Computed values

single O₂ molecule in an interstitial position in amorphous In₂O₃, site: beside a void, form at q = 0: triplet O₂, metal bonds: none on either O
functional: HSE06 (relaxed in HSE06)
remark: a learned potential made the glass; not checked against measurements, and a related check on crystals missed; one site in one model
(0/-) thermodynamic transition level below the conduction band edge: -0.40 eV

the reaction RhO(CH2CHCH2)* → RhO* + CH2CHCH2* on Rh(111)
functional: RPBE//rev-vdW-DF2
transition-state energy relative to the adsorbed reactant: 1.00 eV

amorphous Si₃N₄ with 4.3 NH₂ and 4.3 NH per 100 Å² of surface, tricarbonyl(2,3-dimethylbutadiene)ruthenium adsorbed, lateral cell area 1.16 nm², under 10 Pa of gas
functional: transition-state theory on r²SCAN+rVV10
remark: not checked against measurements; one patch of a glass that a learned potential made; the slab has a lower form
log10 of the fractional coverage of physisorbed or chemisorbed intact molecules in equilibrium with the gas at 250 °C, not counting reactions: -7.3

cubic Y₂O₃ [Ia-3], interstitial Cl diffusion, path: the lowest for long-range travel, charge -1
functional: r2SCAN meta-GGA
remark: a rival form or path lies close; not checked against measurements
migration barrier at a hydrostatic volumetric strain of -1.5%: 1.943 eV
migration barrier at a hydrostatic volumetric strain of +1.5%: 1.882 eV
minimum hopping barrier among orientations at ε_biaxial = -2% in the (001) plane: 1.816 eV
minimum hopping barrier among orientations at ε_biaxial = +2% in the (001) plane: 1.821 eV
minimum hopping barrier among orientations at ε = -1% under uniaxial stress σ ∥ [110]: 1.952 eV
minimum hopping barrier among orientations at ε = +1% under uniaxial stress σ ∥ [110]: 1.966 eV

monoclinic HfO₂ [P2₁/c], interstitial Ru atom (Ruᵢ), energetically preferred configuration in each charge state
functional: HSE06 hybrid DFT
remark: the spin is unsure; the supercell may bias an open shell's anisotropy; not checked against measurements
formation enthalpy change ΔH_f of the defect (q = +2, E_F = E_VBM) at -1.5% hydrostatic volumetric strain: 174 meV
formation enthalpy change ΔH_f of the defect (q = +2, E_F = E_VBM) at +1.5% hydrostatic volumetric strain: -200 meV
strain-induced shift in formation energy under -2% in-plane biaxial strain on (001), q = +2, E_F = E_VBM: 306 meV
strain-induced shift in formation energy under +2% in-plane biaxial strain on (001), q = +2, E_F = E_VBM: -347 meV
ΔE^f (q = +2, E_F = E_v, σ ∥ [100], ε = -1%): 33 meV
ΔE^f (q = +2, E_F = E_v, σ ∥ [100], ε = +1%): -39 meV

HCl adsorbed on chlorinated α-Al2O3(0001), with 5.1 terminal Cl and 5.1 bridging OH per nm², molecular adsorption, coverage 0.73 nm⁻²
functional: r²SCAN+rVV10
H-bond distance (shortest), adsorbate Cl-H donor, H···Cl acceptor: 2.10 Å
largest adsorption-induced change in Cl-H bond length: 0.027 Å

gas-phase reaction ZnH(NMe2) → ZnH + NMe2
functional: ωB97M(2)//PBE0-D3(BJ)
remark: not checked against measurements
bond strength as the dissociation enthalpy at T = 298 K: 301.7 kJ mol⁻¹

gas-phase ligand exchange Rh(C2H4)2Cp + AlCl3 → Rh(C2H4)2Cl + AlCpCl2
functional: transition-state theory with Eckart tunneling on ωB97M-V//ωB97X-D3(BJ)
remark: not checked against measurements; in ωB97M-V at 300 °C it's limited by the products' separation, so only an upper bound; a lower saddle may exist
decadic logarithm of the fraction of reactive collisions in the infinite-pressure limit at 100 °C: -18.7
decadic logarithm of the fraction of reactive collisions in the infinite-pressure limit at 200 °C: -14.5
decadic logarithm of the fraction of reactive collisions in the infinite-pressure limit at 300 °C: -11.7
decadic logarithm of the fraction of reactive collisions in the infinite-pressure limit at 400 °C: -9.8

oxygen vacancy (V_O) in amorphous indium gallium oxide with In:Ga = 1:1, structure 3, 180 atoms per cell, E_F = E_C, μ = ½E(O₂)
functional: HISS
remark: a learned potential made the glass; not checked against measurements
formation energy at the most stable site in charge state 0: 2.86 eV

anatase TiO2 with 2 Ba for Ti and 2 O vacancies in 8 formula units, lowest arrangement found, stress-free, space group P-1
functional: DFT (PBEsol)
remark: not checked against measurements; the anatase cell is probably only metastable
proportion of the valence band edge derived from oxygen states: 0.93
proportion of the valence band edge derived from titanium states: 0.05
fractional contribution of titanium to the conduction band edge: 0.96

gaseous NiH(CH3O)(CO)3
functional: ωB97X-D3(BJ)
molecular dipole moment: 2.36 D

(0001) slab in vacuum with 3 cation layers cleaved from bulk wurtzite GaN (space group P6_3mc), 2×2 cell, with 1 × (N³⁻ added on the positive face and N³⁻ taken off on the negative face) per 35 Å² cell
functional: r²SCAN+rVV10
remark: not checked against measurements; unsure, as the film's gap is nearly or fully closed in r2SCAN+rVV10; rough
ΔE(S→T): 0.7 eV

bare amorphous InGaZnO4, F atom (bonded to Si, and to In of the surface) of intact adsorbed SiF4, coverage 0.86 per nm²
functional: r²SCAN ΔSCF on r²SCAN+rVV10 geometries
remark: not checked against measurements; one small patch, and a learned potential made the glass
F 1s XPS chemical shift referenced to the F atom bonded to Si in the free SiF₄ molecule: -3.14 eV
F 1s BE shift, initial-state part (reference: F bonded to Si in gas-phase SiF₄): -0.80 eV
screening contribution to the F 1s binding energy shift with respect to F bound to Si in gaseous SiF₄: -2.34 eV

Si(110) at 1 ML H coverage (one H on every top-layer Si), reaction SiH3Me → SiH2Me* + H* (opening one of the surface's Si-Si bonds; SiH3Me = methylsilane), lateral cell area 1.25 nm², under 10 Pa of gas
functional: transition-state theory on r²SCAN+rVV10
remark: this method missed its lab check on sticking probabilities; the product can fall back, so it assumes a further step that takes 1 s; with estimated vibrations
log₁₀ of the net reaction rate per surface site (s⁻¹) at 150 °C, side reactions ignored: -27.1
log₁₀ of the net reaction rate per surface site (s⁻¹) at 250 °C, side reactions ignored: -21.7
log₁₀ of the net reaction rate per surface site (s⁻¹) at 350 °C, side reactions ignored: -19.4
log₁₀ of the net reaction rate per surface site (s⁻¹) at 450 °C, side reactions ignored: -18.3

cubic AlRu [Pm-3m], vanadium atom occupying an Al lattice site
functional: RPBE + defect scattering theory
remark: not checked against measurements
residual resistivity per atomic percent in the dilute limit: 3.89 μΩ cm per at.%

reaction Mo(N(CH3)2)2(NH)* → Mo(N(CH3)2)2N* + H* on Mo/N-terminated β-Mo2N(001)
functional: optB88-vdW//rev-vdW-DF2
remark: the same calculation in rev-vdW-DF2 missed its lab check
transition-state energy relative to the adsorbed reactant: 0.69 eV

bare silicon (001) wafer surface, 2×1 reconstructed, reaction SiHCl3(g) → SiCl3* + H* (dissociative adsorption) at neighbouring atoms of two dimers in one row (bare Ge and bare Ge), periodic surface cell, 2.36 nm²
functional: HSE06-D3(BJ)//r²SCAN+rVV10
remark: not checked against measurements; a state with two lone dangling bonds may have a lower, spin-polarized form
energy change on going from the separated reactants to the product: -1.88 eV

amorphous Zr2Al2O7, reaction Al-O + NH3 → Al-NH2 + H-O of one molecule with one Al-O bond, at one 1.85 Å bond picked as typical, with the attacked Al bonded to 6 O, and the leaving O to 2 Al and 1 Zr at angles of 111° and 114° to the bond, in the product
functional: r²SCAN+rVV10
remark: a learned potential made the glass; other bonds change too; the attacked bond doesn't fully break
distance between the attacked Al and the leaving O: 1.93 Å
distance between the attacked Al and the N of the molecule: 1.95 Å
distance between the N of the molecule and the transferred H: 2.45 Å
distance of the transferred hydrogen atom from the leaving oxygen atom: 1.00 Å

Al(C₂H₅)(CH₃O)* → Al(CH₃O)* + C₂H₅* on Al-terminated Al₃Ta(110)
functional: rev-vdW-DF2
remark: this method missed its lab check
transition-state energy relative to the adsorbed reactant: 0.98 eV

third transition state in the aqueous cleavage of the Si-O bond of Si(OH)3-OAl(OH)2(H2O) (a cluster model of a silicate of Al) by HF2⁻, 3 further explicit waters, etchant at 1 mol/L, associative path; at this point: Si-O breaks
functional: B3LYP-D4/C-PCM
length of the Si–O bond to the leaving group: 2.254 Å
absolute value of the imaginary frequency: 126 cm-1

zinc-blende AlAs [F-43m], B on Al's site, neutral, 1e20 defects/cm³
functional: HSE06 (partly with r²SCAN force constants) + T-matrix and Boltzmann transport
remark: the same calculation in r2SCAN missed its lab check
average phonon-defect relaxation rate 1/τ at 0.5 THz, force-constant change only: 0.0074 ns⁻¹
average phonon-defect relaxation rate 1/τ at 1 THz, force-constant change only: 0.13 ns⁻¹
average phonon-defect relaxation rate 1/τ at 1.5 THz, force-constant change only: 0.87 ns⁻¹
average phonon-defect relaxation rate 1/τ at 2 THz, force-constant change only: 4.4 ns⁻¹
average phonon-defect relaxation rate 1/τ at 3 THz, force-constant change only: 43 ns⁻¹
average phonon-defect relaxation rate 1/τ at 4 THz, force-constant change only: 73 ns⁻¹

anatase TiO2 with 1 Mg for Ti and 1 W for Ti in 8 formula units, lowest arrangement found, stress-free, space group P-42m, the ideal anatase cell's axes a ≤ b, single domain at 0 K and fixed strain
functional: DFT-LDA
remark: the same calculation in r2SCAN+rVV10 missed its lab check
large-signal permittivity along b over ±1 MV/cm: 43.1
electric-field-induced polarisation in the b direction under 1 MV/cm: 3.73 μC/cm2
stored energy density U under an electric field of 1 MV/cm along b: 1.85 J/cm³

reaction Ru(acac)(CO)* → Ru(acac)* + CO* on Ru(10-11), acac: acetylacetonate
functional: harmonic transition-state theory on optB88-vdW//rev-vdW-DF2
remark: the same calculation in rev-vdW-DF2 missed its lab check on barriers
log₁₀ of the forward rate constant k_f (s⁻¹) at 200 °C: 8.3
log₁₀ of the forward rate constant k_f (s⁻¹) at 300 °C: 9.1
log₁₀ of the forward rate constant k_f (s⁻¹) at 400 °C: 9.7

gaseous MoMe3⁻, quintet, anion of: trimethylmolybdenum
functional: r²SCAN-D4//ωB97X-D3(BJ)
remark: the singlet is spin-contaminated, so the true gap may differ much; a ground state's spin is unsure
spin-splitting energy E_singlet − E_quintet (no ZPE): 0.47 eV